Calculations on GaNi14Ti [No. 123] with r²SCAN + SOC yield a magnetic anisotropy constant of 0.49 MJ/m³, a magnetic anisotropy energy of 0.045 meV per magnetic atom, a magnetic anisotropy field of 2.5 T, a magnetic hardness parameter of 1.58 and a bound on the energy product of 49 kJ/m³. With r²SCAN with HSE06 band edges, we obtain for a Nb atom occupying a Zr lattice site (NbZr) in ordered Hf0.875Zr0.125O2 [No. 1] a classical barrier to nonradiative capture (hole capture at charge 0) of 2.50 eV. With r²SCAN+U+rVV10 shifted to the HSE06 gap, we obtain for Fe2HgRbCl8 [No. 12] a direct absorption at 589 nm of 7.3 per μm and an efficiency of an ideal solar cell 0.5 μm thick by direct absorption of 15.4 %. Calculations on the 193Ir Mössbauer spectrum of Y4Ir2Cu [R-3m] with r²SCAN yield a quadrupole splitting (Ir) of 0.07 mm/s, a field gradient Vzz (Ir) of 0.46 ×10²¹ V/m² and a field gradient's asymmetry (Ir) of 0.00. Calculations on Ca5Ge2As [No. 140] with r²SCAN yield a net magnetic moment of 0.0 μB per atom. Calculations on OsOBr2 [No. 71] with r²SCAN+rVV10 shifted to the HSE06 gap yield a refractive index at 589 nm of 3.21. With HSE, we obtain for a random solid solution of Hf0.75Cr0.25O2 [No. 14] a calculated band gap of 2.5 eV. Calculations on MnNa2S3 [No. 12] with r²SCAN + SOC yield an orbital moments (spins along [0.35 0 1], Mn) of 0.002 μB and an orbital moments (spins along b, Mn) of 0.001 μB. With r²SCAN + SOC, we obtain for MnTaTi [No. 74] an orbital moments (spins along c, Ti) of -0.037 μB, an orbital moments (spins along c, Mn) of -0.016 μB and an orbital moments (spins along a, Ti) of -0.031 μB. Calculations on Al3TiSc4 [No. 123] with r²SCAN + SOC yield an orbital moments (spins along c, Sc) of -0.003 μB, an orbital moments (spins along a, Sc) of -0.002 μB and an orbital moments (spins along a, Ti) of -0.016 μB. With r²SCAN, we obtain for FeV11 [No. 71] a mean field temperature of 369 K and a Curie Weiss temperature of -412 K. With HSE06 + SOC, we obtain for electrons as charge carriers in SnSr2S3F2 [No. 62] a Seebeck coefficient at 900 K (doping 1e+18 per cm³) of -621 μV/K, a Seebeck coefficient at 900 K (doping 1e+19 per cm³) of -423 μV/K, a Seebeck coefficient at 900 K (doping 1e+20 per cm³) of -234 μV/K and a Seebeck coefficient at 900 K (doping 1e+21 per cm³) of -85 μV/K.